{"formula": "BaSr2Hf3O9", "sg": "No. 164", "xc": "SevenNet-l3i5 (machine-learned potential)", "K0 [GPa]": 162}
{"formula": "SnTiMoTe6", "sg": "No. 8", "xc": "rev-vdW-DF2", "enthalpy of formation [eV per atom]": -0.3}
{"formula": "BST 50/50 (BaSrTi2O6)", "sg": "No. 25", "case": "uniaxially strained by +1.5% along [100]", "xc": "DFT-PBEsol", "strain energy [meV atom⁻¹]": 2.002, "longitudinal stress in uniaxial tension (+) or compression (−) [GPa]": 3.579}
{"formula": "Sc2YAl3N6", "sg": "No. 12", "xc": "PET-OMat-S (machine-learned potential)", "minimum optical phonon frequency ω_min at the Γ point (imaginary modes negative) [1/cm]": -192.9}
{"formula": "platinum digermanide (PtGe2)", "sg": "No. 191", "xc": "vdW-DF-cx", "DOS within ~0.2 eV of EF [states/eV per atom]": 0.731, "⟨vF⟩ [10⁵ m/s]": 5.654}
{"formula": "MgZn5O6", "sg": "C222", "case": "+1.5% uniaxial strain along [001]", "xc": "rigid-ion Morse (force field)", "volume [Å³/atom]": 12}
{"formula": "TiTaGe2", "sg": "No. 38", "xc": "DFT-PBEsol", "volume [Å³/atom]": 16}
{"formula": "MnFe2Ni3", "sg": "No. 47", "case": "(100) biaxial strain, ε = -2.4%", "xc": "PET-OMat-S (machine-learned potential)", "strain energy [meV atom⁻¹]": 13.40, "mean in-plane stress σ∥ (positive = tensile) [GPa]": -8.220}
{"formula": "Ag3Cu3Sn2", "sg": "No. 166", "xc": "DFT (r2SCAN)", "DOS within ~0.2 eV of EF [states/eV per atom]": 0.231}
{"formula": "SrCaHf2O6", "sg": "No. 123", "xc": "SevenNet-l3i5+D3(BJ) (machine-learned potential)", "enthalpy of formation [eV per atom]": -3.4}
{"formula": "ordered WS0.5Se1.5", "sg": "No. 156", "case": "uniaxially strained by +1% along [1-100]", "xc": "LAK", "computed energy gap [eV]": 1.0}
{"formula": "RbCdFeF6", "sg": "No. 74", "xc": "PBE+U", "magnetic moment per atom [μB per atom]": 0.0}
{"formula": "TaGe", "sg": "F-43m", "xc": "DFT (r2SCAN)", "remark": "doubtful: the cell is unstable against strain in DFT", "elastic constant C11 [GPa]": 113.2, "elastic constant C12 [GPa]": 92.81, "elastic constant C44 [GPa]": -7.47}
{"formula": "Ta2NbVO10", "sg": "Pm", "xc": "DFT-PBE", "a [angstrom]": 3.957, "b [angstrom]": 3.805, "lattice parameter c [angstrom]": 12.79, "calculated density [g/cm3]": 5.742, "nearest-neighbor distance averaged over all atoms [angstrom]": 1.844, "β angle of the conventional unit cell [deg]": 90.04}
{"formula": "BaCuSnS4", "sg": "No. 107", "xc": "DFT-PBEsol", "volume [Å³/atom]": 23}
{"formula": "Mo5B6", "sg": "No. 65", "case": "with the lattice vectors of Ta5B6", "xc": "r2SCAN+rVV10+SOC", "DOS within ~0.4 eV of EF [states/eV per atom]": 0.447}